Cu2BeO3 (space group Cmc21, #36) was studied in r2SCAN+U, where its stabilization energy of the best altermagnetic state over the best non-altermagnetic state equals -89.5 meV per magnetic atom.
Ti2RuO6 (space group P42/mnm, #136) was studied in r2SCAN+U, where its stabilization energy of the best altermagnetic state over the best non-altermagnetic state equals -6.4 meV per magnetic atom.
Li2CrVO4 (space group P4122, #91) was studied in r2SCAN+U, where its stabilization energy of the best altermagnetic state over the best non-altermagnetic state equals -11.8 meV per magnetic atom.
Within r2SCAN+U+rVV10, CuO (space group C2/c) is found to have a stabilization energy of the best altermagnetic state over the best non-altermagnetic state of 2.5 meV per magnetic atom, a mean altermagnetic spin-splitting energy ⟨ΔE⟩ of 0.076 eV and a maximum altermagnetic splitting ΔE_max of 0.41 eV.
SrMn2ScAsO3 (space group I4mm, #107) was studied in r2SCAN, where its stabilization energy of the best altermagnetic state over the best non-altermagnetic state equals -11.9 meV per magnetic atom.
Within r2SCAN+U, MnVO4 (space group Cm) is found to have a stabilization energy of the best altermagnetic state over the best non-altermagnetic state of -48.7 meV per magnetic atom.
CeReCl7 (space group P42/mmc, #131) was studied in r2SCAN+U, where its stabilization energy of the best altermagnetic state over the best non-altermagnetic state equals -16.1 meV per magnetic atom.
Within r2SCAN+U, CeMnInCl6 (space group P42nm, #102) is found to have a stabilization energy of the best altermagnetic state over the best non-altermagnetic state of -0.6 meV per magnetic atom.
LiFe2Ga4 (space group P4/mmm, #123) was studied in r2SCAN, where its stabilization energy of the best altermagnetic state over the best non-altermagnetic state equals -266.7 meV per magnetic atom.
ScOsO4 (space group P21/c) was studied in r2SCAN, where its stabilization energy of the best altermagnetic state over the best non-altermagnetic state equals -3.1 meV per magnetic atom.
Within r2SCAN, BaMnO2 (space group C2/c) is found to have a stabilization energy of the best altermagnetic state over the best non-altermagnetic state of -11.8 meV per magnetic atom.
Ni2V2O7 (space group P21/c) was studied in r2SCAN+U, where its stabilization energy of the best altermagnetic state over the best non-altermagnetic state equals -0.8 meV per magnetic atom.